Calculated properties

Crystal; Case; Method; Mixing enthalpy ΔH_mix with respect to Bi₃SbSe₆ and Bi₃SbS₆ in the same 2D structure [meV atom⁻¹]
Bi₆Sb₂SeS₁₁; ultrathin sheet; PBEsol; 6.147